Calculated properties

[GGA-PBEsol] Ca4PAsBr2 in P2/m: min. optical phonon freq. at Γ (imag. as negative) = 64.23 1/cm, mean electronic dielectric constant ε∞ = 6.074, direction-averaged n(0) = 2.465
[HSE06 hybrid DFT] Cu4ZnAl in C2/m: min. optical phonon freq. at Γ (imag. as negative) = 112.0 1/cm
[MACE-MPA-0 (machine-learned potential)] orthorhombic Zr4PdAg in Cmmm, #65: min. optical phonon freq. at Γ (imag. as negative) = 57.94 1/cm
[PET-OMAD-S+D3(BJ) (machine-learned potential)] 4H-SnS2 in P63mc (remark: doubtful: it relaxed to a cell whose proportions differ from the given one's by over 8%): min. optical phonon freq. at Γ (imag. as negative) = 36.62 1/cm
[HSE06 hybrid DFT] orthorhombic WRu2Cu in Pmmm, #47: min. optical phonon freq. at Γ (imag. as negative) = 77.03 1/cm
[DFT-LDA] cubic Sc3WO in Pm-3m, #221: min. optical phonon freq. at Γ (imag. as negative) = 119.7 1/cm
[r2SCAN meta-GGA] monoclinic NiP2 in C2/c: min. optical phonon freq. at Γ (imag. as negative) = 121.1 1/cm, directionally averaged lattice thermal conductivity κL at 300 K = 45.12 W/m-K, isotopically pure lattice thermal conductivity κ_pure at 300 K, averaged over x, y and z = 47.39 W/m-K
[r2SCAN meta-GGA] orthorhombic Ti2AlSiGe in Imm2, #44, on the lattice of Hf2AlSiGe: min. optical phonon freq. at Γ (imag. as negative) = 84.54 1/cm
[r2SCAN meta-GGA] tetragonal FeCuN in P4/nmm, #129: min. optical phonon freq. at Γ (imag. as negative) = 82.93 1/cm
[rVV10] Zr3S2Se4 in P-3m1: min. optical phonon freq. at Γ (imag. as negative) = 21.63 1/cm
[GGA-PBEsol] rhombohedral Mg2CdZn2Se5 in R3m, #160: min. optical phonon freq. at Γ (imag. as negative) = 30.24 1/cm
[PET-OMat-S (machine-learned potential)] hexagonal MnNiGa in P6_3/mmc, #194: min. optical phonon freq. at Γ (imag. as negative) = 59.18 1/cm